Relaxed structures from a DFT study of these cases:
- a 2-atom Fe cluster on Cu(111)
- a single Fe adatom on Cu(111)
- a 3-atom Fe cluster on Cu(111)
- a 4-atom Fe cluster on Cu(111)
- a 5-atom Fe cluster on Cu(111)
- a 6-atom Fe cluster on Cu(111)

They can include metastable forms and reference structures, such as a clean host or a free molecule. Learned potentials proposed many of the starting structures, and made any amorphous part.

A slab (Cu64Fe4, net moment 13.4 μB), relaxed in r2SCAN+rVV10 with the first 32 atoms held:
68
Lattice="10.0709 0 0 5.0354 8.7217 0 0 0 24.7" pbc="T T F"
Cu 1.259 0.727 2
Cu 3.777 0.727 2
Cu 6.294 0.727 2
Cu 8.812 0.727 2
Cu 2.518 2.907 2
Cu 5.035 2.907 2
Cu 7.553 2.907 2
Cu 10.071 2.907 2
Cu 3.777 5.088 2
Cu 6.294 5.088 2
Cu 8.812 5.088 2
Cu 11.33 5.088 2
Cu 5.035 7.268 2
Cu 7.553 7.268 2
Cu 10.071 7.268 2
Cu 12.589 7.268 2
Cu 2.518 1.454 4.056
Cu 5.035 1.454 4.056
Cu 7.553 1.454 4.056
Cu 10.071 1.454 4.056
Cu 3.777 3.634 4.056
Cu 6.294 3.634 4.056
Cu 8.812 3.634 4.056
Cu 11.33 3.634 4.056
Cu 5.035 5.814 4.056
Cu 7.553 5.814 4.056
Cu 10.071 5.814 4.056
Cu 12.589 5.814 4.056
Cu 6.294 7.995 4.056
Cu 8.812 7.995 4.056
Cu 11.33 7.995 4.056
Cu 13.848 7.995 4.056
Cu 2.521 0.002 6.071
Cu 7.561 0 6.088
Cu 10.075 0.013 6.068
Cu 3.776 2.186 6.09
Cu 6.298 2.183 6.094
Cu 8.817 2.178 6.096
Cu 11.333 2.193 6.077
Cu 2.522 4.36 6.095
Cu 5.039 4.368 6.088
Cu 7.554 4.366 6.095
Cu 10.073 4.362 6.108
Cu 6.308 6.539 6.068
Cu 8.825 6.538 6.077
Cu 11.331 6.545 6.095
Cu 13.84 6.537 6.062
Cu 10.076 8.718 6.09
Cu 5.041 7.271 8.027
Cu 3.8 0.741 8.117
Cu 6.297 0.733 8.12
Cu 1.264 0.783 8.097
Cu 2.527 2.906 8.146
Cu 5.043 2.908 8.119
Cu 7.555 2.908 8.122
Cu 10.066 2.91 8.144
Cu 3.774 5.063 8.139
Cu 8.812 5.082 8.144
Cu 11.339 5.093 8.136
Cu 7.604 7.244 8.096
Cu 10.073 7.277 8.146
Cu 12.565 7.278 8.139
Cu 8.797 0.731 8.156
Cu 6.291 5.073 8.155
Fe 3.911 6.619 10.062
Fe 6.314 6.65 10.145
Fe 5.142 8.685 10.145
Fe 7.492 8.683 10.089

A slab (Cu64Fe4, net moment 13.2 μB), relaxed in r2SCAN+rVV10 with the first 32 atoms held:
68
Lattice="10.0709 0 0 5.0354 8.7217 0 0 0 24.7" pbc="T T F"
Cu 1.259 0.727 2
Cu 3.777 0.727 2
Cu 6.294 0.727 2
Cu 8.812 0.727 2
Cu 2.518 2.907 2
Cu 5.035 2.907 2
Cu 7.553 2.907 2
Cu 10.071 2.907 2
Cu 3.777 5.088 2
Cu 6.294 5.088 2
Cu 8.812 5.088 2
Cu 11.33 5.088 2
Cu 5.035 7.268 2
Cu 7.553 7.268 2
Cu 10.071 7.268 2
Cu 12.589 7.268 2
Cu 2.518 1.454 4.056
Cu 5.035 1.454 4.056
Cu 7.553 1.454 4.056
Cu 10.071 1.454 4.056
Cu 3.777 3.634 4.056
Cu 6.294 3.634 4.056
Cu 8.812 3.634 4.056
Cu 11.33 3.634 4.056
Cu 5.035 5.814 4.056
Cu 7.553 5.814 4.056
Cu 10.071 5.814 4.056
Cu 12.589 5.814 4.056
Cu 6.294 7.995 4.056
Cu 8.812 7.995 4.056
Cu 11.33 7.995 4.056
Cu 13.848 7.995 4.056
Cu 0.003 -0.001 6.083
Cu 2.517 0 6.083
Cu 3.774 2.18 6.077
Cu 6.295 2.181 6.087
Cu 8.816 2.18 6.077
Cu 11.33 2.184 6.104
Cu 2.525 4.358 6.109
Cu 5.035 4.364 6.077
Cu 7.555 4.364 6.077
Cu 10.065 4.357 6.109
Cu 6.295 6.544 6.083
Cu 8.815 6.54 6.104
Cu 11.331 6.549 6.109
Cu 13.846 6.54 6.104
Cu 10.07 8.72 6.077
Cu 12.591 8.72 6.077
Cu 1.26 0.722 8.127
Cu 3.753 0.713 8.113
Cu 6.295 0.68 8.102
Cu 8.837 0.713 8.112
Cu 4.995 2.932 8.102
Cu 7.594 2.931 8.1
Cu 6.295 5.117 8.112
Cu 11.33 5.088 8.126
Cu 5.04 7.271 8.127
Cu 7.55 7.271 8.127
Cu 2.516 2.899 8.155
Cu 10.073 2.899 8.155
Cu 3.783 5.095 8.154
Cu 8.806 5.094 8.155
Cu 10.063 7.27 8.154
Cu 12.598 7.27 8.154
Fe 5.084 1.482 10.1
Fe 7.511 1.482 10.1
Fe 6.298 3.583 10.1
Fe 6.297 2.182 11.963

A slab (Cu64Fe4, net moment 13.2 μB), relaxed in r2SCAN+rVV10 with the first 32 atoms held:
68
Lattice="10.0709 0 0 5.0354 8.7217 0 0 0 24.7" pbc="T T F"
Cu 1.259 0.727 2
Cu 3.777 0.727 2
Cu 6.294 0.727 2
Cu 8.812 0.727 2
Cu 2.518 2.907 2
Cu 5.035 2.907 2
Cu 7.553 2.907 2
Cu 10.071 2.907 2
Cu 3.777 5.088 2
Cu 6.294 5.088 2
Cu 8.812 5.088 2
Cu 11.33 5.088 2
Cu 5.035 7.268 2
Cu 7.553 7.268 2
Cu 10.071 7.268 2
Cu 12.589 7.268 2
Cu 2.518 1.454 4.056
Cu 5.035 1.454 4.056
Cu 7.553 1.454 4.056
Cu 10.071 1.454 4.056
Cu 3.777 3.634 4.056
Cu 6.294 3.634 4.056
Cu 8.812 3.634 4.056
Cu 11.33 3.634 4.056
Cu 5.035 5.814 4.056
Cu 7.553 5.814 4.056
Cu 10.071 5.814 4.056
Cu 12.589 5.814 4.056
Cu 6.294 7.995 4.056
Cu 8.812 7.995 4.056
Cu 11.33 7.995 4.056
Cu 13.848 7.995 4.056
Cu 1.26 2.181 6.098
Cu 3.781 2.181 6.09
Cu 6.295 2.188 6.083
Cu 8.809 2.181 6.09
Cu 2.521 4.364 6.089
Cu 5.033 4.36 6.106
Cu 7.557 4.359 6.106
Cu 10.069 4.364 6.089
Cu 3.784 6.538 6.084
Cu 6.295 6.545 6.106
Cu 8.806 6.538 6.083
Cu 11.33 6.544 6.076
Cu 5.035 8.719 6.09
Cu 7.555 8.719 6.09
Cu 10.074 8.721 6.076
Cu 12.587 8.721 6.076
Cu 1.26 0.728 8.129
Cu 3.754 0.741 8.117
Cu 8.837 0.741 8.117
Cu 6.295 0.774 8.103
Cu 2.518 2.907 8.129
Cu 10.073 2.907 8.129
Cu 6.295 5.089 8.125
Cu 11.331 5.058 8.114
Cu 10.032 7.245 8.101
Cu 12.629 7.246 8.102
Cu 5.029 2.908 8.151
Cu 7.561 2.907 8.151
Cu 3.773 5.082 8.151
Cu 8.817 5.082 8.151
Cu 5.039 7.275 8.151
Cu 7.551 7.275 8.151
Fe 11.332 6.589 10.1
Fe 10.119 8.691 10.103
Fe 12.542 8.694 10.102
Fe 11.332 7.987 11.964

A slab (Cu64Fe4, net moment 12.8 μB), relaxed in RPBE with the first 32 atoms held:
68
Lattice="10.3891 0 0 5.1946 8.9972 0 0 0 25.4805" pbc="T T F"
Cu 1.299 0.75 2.063
Cu 3.896 0.75 2.063
Cu 6.493 0.75 2.063
Cu 9.091 0.75 2.063
Cu 2.598 2.999 2.063
Cu 5.194 2.999 2.063
Cu 7.792 2.999 2.063
Cu 10.389 2.999 2.063
Cu 3.896 5.249 2.063
Cu 6.493 5.249 2.063
Cu 9.091 5.249 2.063
Cu 11.688 5.249 2.063
Cu 5.194 7.498 2.063
Cu 7.792 7.498 2.063
Cu 10.389 7.498 2.063
Cu 12.987 7.498 2.063
Cu 2.598 1.5 4.184
Cu 5.194 1.5 4.184
Cu 7.792 1.5 4.184
Cu 10.389 1.5 4.184
Cu 3.896 3.749 4.184
Cu 6.493 3.749 4.184
Cu 9.091 3.749 4.184
Cu 11.688 3.749 4.184
Cu 5.194 5.998 4.184
Cu 7.792 5.998 4.184
Cu 10.389 5.998 4.184
Cu 12.987 5.998 4.184
Cu 6.493 8.248 4.184
Cu 9.091 8.248 4.184
Cu 11.688 8.248 4.184
Cu 14.286 8.248 4.184
Cu 5.189 0 6.275
Cu 7.79 0.003 6.284
Cu 10.386 0.006 6.295
Cu 1.302 2.244 6.268
Cu 3.888 2.253 6.278
Cu 6.49 2.255 6.276
Cu 9.083 2.253 6.275
Cu 2.601 4.499 6.269
Cu 5.198 4.504 6.284
Cu 7.787 4.495 6.256
Cu 10.406 4.489 6.257
Cu 6.5 6.746 6.287
Cu 14.28 6.747 6.295
Cu 9.091 6.753 6.259
Cu 11.683 6.754 6.273
Cu 7.789 8.987 6.289
Cu 9.114 5.231 8.273
Cu 1.308 0.741 8.39
Cu 9.072 0.75 8.395
Cu 3.889 0.761 8.366
Cu 6.479 0.759 8.367
Cu 10.387 2.923 8.358
Cu 2.587 3.005 8.4
Cu 5.176 2.998 8.368
Cu 7.756 2.996 8.404
Cu 3.905 5.247 8.393
Cu 6.479 5.241 8.406
Cu 11.748 5.297 8.361
Cu 5.201 7.496 8.386
Cu 7.798 7.499 8.43
Cu 10.381 7.529 8.398
Cu 12.983 7.519 8.392
Fe 9.144 3.763 10.439
Fe 11.467 3.888 10.383
Fe 7.991 5.82 10.375
Fe 10.347 5.929 10.435

A slab (Cu64Fe4, net moment 12.5 μB), relaxed in RPBE with the first 32 atoms held:
68
Lattice="10.3891 0 0 5.1946 8.9972 0 0 0 25.4805" pbc="T T F"
Cu 1.299 0.75 2.063
Cu 3.896 0.75 2.063
Cu 6.493 0.75 2.063
Cu 9.091 0.75 2.063
Cu 2.598 2.999 2.063
Cu 5.194 2.999 2.063
Cu 7.792 2.999 2.063
Cu 10.389 2.999 2.063
Cu 3.896 5.249 2.063
Cu 6.493 5.249 2.063
Cu 9.091 5.249 2.063
Cu 11.688 5.249 2.063
Cu 5.194 7.498 2.063
Cu 7.792 7.498 2.063
Cu 10.389 7.498 2.063
Cu 12.987 7.498 2.063
Cu 2.598 1.5 4.184
Cu 5.194 1.5 4.184
Cu 7.792 1.5 4.184
Cu 10.389 1.5 4.184
Cu 3.896 3.749 4.184
Cu 6.493 3.749 4.184
Cu 9.091 3.749 4.184
Cu 11.688 3.749 4.184
Cu 5.194 5.998 4.184
Cu 7.792 5.998 4.184
Cu 10.389 5.998 4.184
Cu 12.987 5.998 4.184
Cu 6.493 8.248 4.184
Cu 9.091 8.248 4.184
Cu 11.688 8.248 4.184
Cu 14.286 8.248 4.184
Cu 2.599 0.001 6.269
Cu 5.194 -0.001 6.264
Cu 7.793 -0.001 6.264
Cu 10.388 0.001 6.269
Cu 3.895 2.249 6.264
Cu 6.493 2.249 6.273
Cu 9.092 2.249 6.264
Cu 11.688 2.253 6.286
Cu 2.604 4.495 6.29
Cu 5.194 4.5 6.264
Cu 7.792 4.5 6.264
Cu 10.383 4.495 6.291
Cu 6.493 6.747 6.269
Cu 9.093 6.746 6.286
Cu 14.282 6.747 6.286
Cu 11.688 6.755 6.29
Cu 1.299 0.745 8.367
Cu 3.877 0.739 8.372
Cu 6.494 0.699 8.354
Cu 9.11 0.739 8.371
Cu 2.593 2.991 8.396
Cu 5.151 3.025 8.355
Cu 7.836 3.024 8.354
Cu 10.393 2.99 8.396
Cu 11.688 5.248 8.366
Cu 3.901 5.256 8.396
Cu 6.493 5.271 8.371
Cu 9.085 5.256 8.396
Cu 5.199 7.5 8.367
Cu 7.787 7.5 8.367
Cu 10.38 7.499 8.395
Cu 12.996 7.499 8.396
Fe 5.282 1.55 10.398
Fe 7.707 1.55 10.398
Fe 6.494 3.65 10.398
Fe 6.495 2.25 12.284

A slab (Cu64Fe5, net moment 16.3 μB), relaxed in r2SCAN+rVV10 with the first 32 atoms held:
69
Lattice="10.0709 0 0 5.0354 8.7217 0 0 0 24.7" pbc="T T F"
Cu 1.259 0.727 2
Cu 3.777 0.727 2
Cu 6.294 0.727 2
Cu 8.812 0.727 2
Cu 2.518 2.907 2
Cu 5.035 2.907 2
Cu 7.553 2.907 2
Cu 10.071 2.907 2
Cu 3.777 5.088 2
Cu 6.294 5.088 2
Cu 8.812 5.088 2
Cu 11.33 5.088 2
Cu 5.035 7.268 2
Cu 7.553 7.268 2
Cu 10.071 7.268 2
Cu 12.589 7.268 2
Cu 2.518 1.454 4.056
Cu 5.035 1.454 4.056
Cu 7.553 1.454 4.056
Cu 10.071 1.454 4.056
Cu 3.777 3.634 4.056
Cu 6.294 3.634 4.056
Cu 8.812 3.634 4.056
Cu 11.33 3.634 4.056
Cu 5.035 5.814 4.056
Cu 7.553 5.814 4.056
Cu 10.071 5.814 4.056
Cu 12.589 5.814 4.056
Cu 6.294 7.995 4.056
Cu 8.812 7.995 4.056
Cu 11.33 7.995 4.056
Cu 13.848 7.995 4.056
Cu 2.523 0.009 6.082
Cu 7.555 0.004 6.105
Cu 10.073 0.009 6.075
Cu 1.265 2.183 6.094
Cu 3.784 2.182 6.111
Cu 6.288 2.182 6.107
Cu 8.82 2.173 6.083
Cu 5.021 4.359 6.089
Cu 7.559 4.354 6.065
Cu 10.068 4.357 6.095
Cu 12.59 4.366 6.104
Cu 6.301 6.547 6.064
Cu 8.812 6.534 6.094
Cu 11.317 6.54 6.092
Cu 13.836 6.534 6.074
Cu 10.073 8.719 6.125
Cu 6.303 5.088 8.045
Cu 5.025 7.272 8.044
Cu 1.271 0.75 8.148
Cu 2.523 2.915 8.133
Cu 7.596 2.873 8.104
Cu 10.089 2.903 8.126
Cu 11.318 5.08 8.132
Cu 7.59 7.314 8.108
Cu 12.535 7.253 8.117
Cu 3.779 0.743 8.161
Cu 6.303 0.731 8.185
Cu 8.825 0.736 8.161
Cu 5.034 2.917 8.193
Cu 3.749 5.095 8.197
Cu 8.82 5.057 8.162
Cu 10.051 7.253 8.17
Fe 6.498 3.779 10.062
Fe 7.554 5.94 10.14
Fe 13.873 7.847 10.059
Fe 6.22 7.91 10.149
Fe 5.155 5.81 10.189

A slab (Cu64Fe5, net moment 16.1 μB), relaxed in r2SCAN+rVV10 with the first 32 atoms held:
69
Lattice="10.0709 0 0 5.0354 8.7217 0 0 0 24.7" pbc="T T F"
Cu 1.259 0.727 2
Cu 3.777 0.727 2
Cu 6.294 0.727 2
Cu 8.812 0.727 2
Cu 2.518 2.907 2
Cu 5.035 2.907 2
Cu 7.553 2.907 2
Cu 10.071 2.907 2
Cu 3.777 5.088 2
Cu 6.294 5.088 2
Cu 8.812 5.088 2
Cu 11.33 5.088 2
Cu 5.035 7.268 2
Cu 7.553 7.268 2
Cu 10.071 7.268 2
Cu 12.589 7.268 2
Cu 2.518 1.454 4.056
Cu 5.035 1.454 4.056
Cu 7.553 1.454 4.056
Cu 10.071 1.454 4.056
Cu 3.777 3.634 4.056
Cu 6.294 3.634 4.056
Cu 8.812 3.634 4.056
Cu 11.33 3.634 4.056
Cu 5.035 5.814 4.056
Cu 7.553 5.814 4.056
Cu 10.071 5.814 4.056
Cu 12.589 5.814 4.056
Cu 6.294 7.995 4.056
Cu 8.812 7.995 4.056
Cu 11.33 7.995 4.056
Cu 13.848 7.995 4.056
Cu 0.006 0.003 6.125
Cu 2.515 0.007 6.091
Cu 5.036 0.005 6.081
Cu 1.263 2.175 6.091
Cu 3.779 2.181 6.087
Cu 6.293 2.178 6.1
Cu 8.805 2.18 6.087
Cu 2.523 4.359 6.08
Cu 5.034 4.361 6.1
Cu 7.544 4.355 6.069
Cu 10.082 4.354 6.073
Cu 3.775 6.539 6.109
Cu 6.291 6.535 6.088
Cu 11.332 6.542 6.082
Cu 8.812 6.555 6.073
Cu 12.586 8.721 6.11
Cu 8.81 5.087 8.035
Cu 3.786 0.747 8.132
Cu 2.541 2.906 8.13
Cu 5.037 2.908 8.131
Cu 10.065 2.854 8.105
Cu 11.378 5.101 8.115
Cu 7.504 7.293 8.108
Cu 10.109 7.3 8.115
Cu 1.278 0.74 8.198
Cu 6.29 0.736 8.159
Cu 8.803 0.727 8.153
Cu 7.534 2.902 8.156
Cu 3.784 5.08 8.158
Cu 6.281 5.074 8.155
Cu 5.031 7.261 8.153
Cu 12.597 7.272 8.153
Fe 8.886 3.746 10.128
Fe 11.235 3.656 10.095
Fe 7.686 5.825 10.125
Fe 8.8 7.888 10.095
Fe 10.098 5.822 10.17

A slab (Cu64Fe5, net moment 16.1 μB), relaxed in r2SCAN+rVV10 with the first 32 atoms held:
69
Lattice="10.0709 0 0 5.0354 8.7217 0 0 0 24.7" pbc="T T F"
Cu 1.259 0.727 2
Cu 3.777 0.727 2
Cu 6.294 0.727 2
Cu 8.812 0.727 2
Cu 2.518 2.907 2
Cu 5.035 2.907 2
Cu 7.553 2.907 2
Cu 10.071 2.907 2
Cu 3.777 5.088 2
Cu 6.294 5.088 2
Cu 8.812 5.088 2
Cu 11.33 5.088 2
Cu 5.035 7.268 2
Cu 7.553 7.268 2
Cu 10.071 7.268 2
Cu 12.589 7.268 2
Cu 2.518 1.454 4.056
Cu 5.035 1.454 4.056
Cu 7.553 1.454 4.056
Cu 10.071 1.454 4.056
Cu 3.777 3.634 4.056
Cu 6.294 3.634 4.056
Cu 8.812 3.634 4.056
Cu 11.33 3.634 4.056
Cu 5.035 5.814 4.056
Cu 7.553 5.814 4.056
Cu 10.071 5.814 4.056
Cu 12.589 5.814 4.056
Cu 6.294 7.995 4.056
Cu 8.812 7.995 4.056
Cu 11.33 7.995 4.056
Cu 13.848 7.995 4.056
Cu 0.005 0.001 6.065
Cu 2.51 0.007 6.108
Cu 3.777 2.18 6.115
Cu 6.29 2.182 6.074
Cu 8.816 2.183 6.067
Cu 11.322 2.177 6.114
Cu 10.073 4.349 6.11
Cu 2.518 4.362 6.115
Cu 5.036 4.362 6.108
Cu 7.56 4.374 6.07
Cu 3.776 6.538 6.075
Cu 6.31 6.541 6.071
Cu 8.823 6.547 6.102
Cu 11.323 6.535 6.085
Cu 10.063 8.718 6.086
Cu 12.579 8.716 6.073
Cu 8.802 0.716 8.054
Cu 6.243 0.75 8.103
Cu 7.551 2.964 8.064
Cu 6.306 5.095 8.125
Cu 8.82 5.101 8.131
Cu 5.086 7.239 8.068
Cu 12.578 7.212 8.102
Cu 7.57 7.268 8.131
Cu 1.252 0.712 8.19
Cu 3.766 0.725 8.154
Cu 2.504 2.9 8.153
Cu 5.042 2.916 8.159
Cu 10.052 2.903 8.2
Cu 3.786 5.092 8.16
Cu 11.321 5.078 8.154
Cu 10.082 7.274 8.174
Fe 7.566 1.589 10.063
Fe 13.957 7.912 10.066
Fe 9.893 1.322 10.222
Fe 11.606 8.164 10.185
Fe 8.204 0.369 11.893

A slab (Cu64Fe5, net moment 16.1 μB), relaxed in r2SCAN+rVV10 with the first 32 atoms held:
69
Lattice="10.0709 0 0 5.0354 8.7217 0 0 0 24.7" pbc="T T F"
Cu 1.259 0.727 2
Cu 3.777 0.727 2
Cu 6.294 0.727 2
Cu 8.812 0.727 2
Cu 2.518 2.907 2
Cu 5.035 2.907 2
Cu 7.553 2.907 2
Cu 10.071 2.907 2
Cu 3.777 5.088 2
Cu 6.294 5.088 2
Cu 8.812 5.088 2
Cu 11.33 5.088 2
Cu 5.035 7.268 2
Cu 7.553 7.268 2
Cu 10.071 7.268 2
Cu 12.589 7.268 2
Cu 2.518 1.454 4.056
Cu 5.035 1.454 4.056
Cu 7.553 1.454 4.056
Cu 10.071 1.454 4.056
Cu 3.777 3.634 4.056
Cu 6.294 3.634 4.056
Cu 8.812 3.634 4.056
Cu 11.33 3.634 4.056
Cu 5.035 5.814 4.056
Cu 7.553 5.814 4.056
Cu 10.071 5.814 4.056
Cu 12.589 5.814 4.056
Cu 6.294 7.995 4.056
Cu 8.812 7.995 4.056
Cu 11.33 7.995 4.056
Cu 13.848 7.995 4.056
Cu 2.524 0.004 6.118
Cu 5.042 0.004 6.113
Cu 1.268 2.174 6.084
Cu 3.784 2.184 6.113
Cu 6.29 2.178 6.082
Cu 8.818 2.178 6.065
Cu 5.026 4.35 6.081
Cu 7.554 4.367 6.064
Cu 10.069 4.359 6.078
Cu 12.578 4.357 6.107
Cu 3.776 6.541 6.101
Cu 6.298 6.55 6.078
Cu 11.321 6.533 6.107
Cu 8.811 6.553 6.084
Cu 5.045 8.721 6.079
Cu 12.575 8.719 6.081
Cu 8.81 0.67 8.07
Cu 7.569 2.916 8.06
Cu 10.12 2.885 8.103
Cu 3.758 5.084 8.132
Cu 6.244 5.115 8.069
Cu 8.817 5.141 8.103
Cu 5.029 7.265 8.129
Cu 12.576 7.254 8.131
Cu 1.251 0.719 8.156
Cu 3.789 0.734 8.154
Cu 6.308 0.728 8.191
Cu 2.527 2.905 8.152
Cu 5.044 2.919 8.192
Cu 11.315 5.079 8.177
Cu 7.542 7.265 8.156
Cu 10.073 7.277 8.151
Fe 8.821 2.039 10.075
Fe 7.433 4.436 10.074
Fe 6.493 2.292 10.223
Fe 9.782 4.197 10.191
Fe 8.163 3.259 11.901

A slab (Cu64Fe5, net moment 15.6 μB), relaxed in RPBE with the first 32 atoms held:
69
Lattice="10.3891 0 0 5.1946 8.9972 0 0 0 25.4805" pbc="T T F"
Cu 1.299 0.75 2.063
Cu 3.896 0.75 2.063
Cu 6.493 0.75 2.063
Cu 9.091 0.75 2.063
Cu 2.598 2.999 2.063
Cu 5.194 2.999 2.063
Cu 7.792 2.999 2.063
Cu 10.389 2.999 2.063
Cu 3.896 5.249 2.063
Cu 6.493 5.249 2.063
Cu 9.091 5.249 2.063
Cu 11.688 5.249 2.063
Cu 5.194 7.498 2.063
Cu 7.792 7.498 2.063
Cu 10.389 7.498 2.063
Cu 12.987 7.498 2.063
Cu 2.598 1.5 4.184
Cu 5.194 1.5 4.184
Cu 7.792 1.5 4.184
Cu 10.389 1.5 4.184
Cu 3.896 3.749 4.184
Cu 6.493 3.749 4.184
Cu 9.091 3.749 4.184
Cu 11.688 3.749 4.184
Cu 5.194 5.998 4.184
Cu 7.792 5.998 4.184
Cu 10.389 5.998 4.184
Cu 12.987 5.998 4.184
Cu 6.493 8.248 4.184
Cu 9.091 8.248 4.184
Cu 11.688 8.248 4.184
Cu 14.286 8.248 4.184
Cu 6.504 6.755 6.242
Cu 2.6 0.007 6.274
Cu 7.797 0.001 6.294
Cu 10.39 0.009 6.258
Cu 1.302 2.246 6.279
Cu 9.091 2.24 6.28
Cu 3.907 2.255 6.296
Cu 6.488 2.255 6.295
Cu 5.18 4.498 6.269
Cu 7.798 4.491 6.253
Cu 10.38 4.497 6.282
Cu 12.986 4.502 6.284
Cu 9.09 6.74 6.281
Cu 14.274 6.74 6.256
Cu 11.683 6.75 6.283
Cu 10.39 8.995 6.305
Cu 6.496 5.255 8.279
Cu 5.191 7.489 8.273
Cu 1.302 0.762 8.411
Cu 3.9 0.77 8.397
Cu 6.5 0.753 8.416
Cu 9.101 0.75 8.425
Cu 2.596 3.001 8.371
Cu 7.823 2.971 8.378
Cu 10.4 2.995 8.364
Cu 3.857 5.247 8.435
Cu 9.088 5.225 8.429
Cu 11.672 5.241 8.369
Cu 7.843 7.545 8.37
Cu 10.381 7.485 8.403
Cu 12.953 7.487 8.396
Cu 5.199 3.016 8.457
Fe 6.689 3.998 10.366
Fe 7.707 6.096 10.443
Fe 6.407 8.094 10.432
Fe 14.443 8.078 10.36
Fe 5.265 5.965 10.477

A slab (Cu64Fe5, net moment 15.4 μB), relaxed in RPBE with the first 32 atoms held:
69
Lattice="10.3891 0 0 5.1946 8.9972 0 0 0 25.4805" pbc="T T F"
Cu 1.299 0.75 2.063
Cu 3.896 0.75 2.063
Cu 6.493 0.75 2.063
Cu 9.091 0.75 2.063
Cu 2.598 2.999 2.063
Cu 5.194 2.999 2.063
Cu 7.792 2.999 2.063
Cu 10.389 2.999 2.063
Cu 3.896 5.249 2.063
Cu 6.493 5.249 2.063
Cu 9.091 5.249 2.063
Cu 11.688 5.249 2.063
Cu 5.194 7.498 2.063
Cu 7.792 7.498 2.063
Cu 10.389 7.498 2.063
Cu 12.987 7.498 2.063
Cu 2.598 1.5 4.184
Cu 5.194 1.5 4.184
Cu 7.792 1.5 4.184
Cu 10.389 1.5 4.184
Cu 3.896 3.749 4.184
Cu 6.493 3.749 4.184
Cu 9.091 3.749 4.184
Cu 11.688 3.749 4.184
Cu 5.194 5.998 4.184
Cu 7.792 5.998 4.184
Cu 10.389 5.998 4.184
Cu 12.987 5.998 4.184
Cu 6.493 8.248 4.184
Cu 9.091 8.248 4.184
Cu 11.688 8.248 4.184
Cu 14.286 8.248 4.184
Cu 0.005 0.002 6.254
Cu 2.587 0.01 6.294
Cu 3.897 2.249 6.297
Cu 6.49 2.249 6.26
Cu 11.678 2.244 6.301
Cu 9.094 2.252 6.255
Cu 2.598 4.5 6.297
Cu 5.195 4.5 6.289
Cu 7.8 4.51 6.255
Cu 10.392 4.483 6.295
Cu 3.894 6.746 6.261
Cu 6.508 6.75 6.255
Cu 11.682 6.744 6.272
Cu 9.106 6.757 6.287
Cu 10.384 8.995 6.272
Cu 12.978 8.993 6.261
Cu 9.082 0.741 8.304
Cu 7.788 3.058 8.317
Cu 5.245 7.467 8.319
Cu 3.883 0.749 8.393
Cu 6.439 0.779 8.358
Cu 2.583 2.992 8.393
Cu 5.2 3.01 8.399
Cu 11.678 5.236 8.393
Cu 3.907 5.251 8.4
Cu 6.506 5.256 8.362
Cu 9.1 5.265 8.37
Cu 12.98 7.437 8.357
Cu 7.812 7.498 8.37
Cu 10.411 7.511 8.436
Cu 1.287 0.736 8.454
Cu 10.368 2.991 8.461
Fe 7.833 1.618 10.36
Fe 14.399 8.206 10.361
Fe 10.168 1.353 10.523
Fe 12.042 8.458 10.48
Fe 8.472 0.387 12.209

A slab (Cu64Fe6, net moment 19.1 μB), relaxed in r2SCAN+rVV10 with the first 32 atoms held:
70
Lattice="10.0709 0 0 5.0354 8.7217 0 0 0 24.7" pbc="T T F"
Cu 1.259 0.727 2
Cu 3.777 0.727 2
Cu 6.294 0.727 2
Cu 8.812 0.727 2
Cu 2.518 2.907 2
Cu 5.035 2.907 2
Cu 7.553 2.907 2
Cu 10.071 2.907 2
Cu 3.777 5.088 2
Cu 6.294 5.088 2
Cu 8.812 5.088 2
Cu 11.33 5.088 2
Cu 5.035 7.268 2
Cu 7.553 7.268 2
Cu 10.071 7.268 2
Cu 12.589 7.268 2
Cu 2.518 1.454 4.056
Cu 5.035 1.454 4.056
Cu 7.553 1.454 4.056
Cu 10.071 1.454 4.056
Cu 3.777 3.634 4.056
Cu 6.294 3.634 4.056
Cu 8.812 3.634 4.056
Cu 11.33 3.634 4.056
Cu 5.035 5.814 4.056
Cu 7.553 5.814 4.056
Cu 10.071 5.814 4.056
Cu 12.589 5.814 4.056
Cu 6.294 7.995 4.056
Cu 8.812 7.995 4.056
Cu 11.33 7.995 4.056
Cu 13.848 7.995 4.056
Cu 5.04 0.005 6.086
Cu 3.786 2.177 6.069
Cu 6.298 2.182 6.099
Cu 8.808 2.179 6.093
Cu 11.316 2.174 6.079
Cu 2.526 4.365 6.066
Cu 5.04 4.359 6.088
Cu 7.551 4.361 6.108
Cu 10.062 4.358 6.076
Cu 6.291 6.549 6.136
Cu 8.812 6.541 6.102
Cu 13.848 6.548 6.106
Cu 11.331 6.55 6.076
Cu 7.563 8.718 6.095
Cu 12.587 8.719 6.096
Cu 15.099 8.713 6.09
Cu 2.522 2.892 8.047
Cu 1.257 0.664 8.098
Cu 3.807 0.731 8.147
Cu 6.302 0.736 8.131
Cu 8.795 0.723 8.142
Cu 10.028 2.926 8.145
Cu 3.824 5.099 8.124
Cu 11.33 5.088 8.057
Cu 10.071 7.311 8.13
Cu 5.055 2.9 8.152
Cu 7.549 2.903 8.158
Cu 6.293 5.084 8.16
Cu 8.786 5.094 8.154
Cu 5.012 7.274 8.211
Cu 7.573 7.269 8.192
Cu 12.576 7.286 8.169
Fe 2.45 1.498 10.118
Fe 10.184 1.456 10.11
Fe 3.666 3.583 10.14
Fe 12.606 5.689 10.138
Fe 10.196 5.822 10.066
Fe 11.334 3.63 10.22
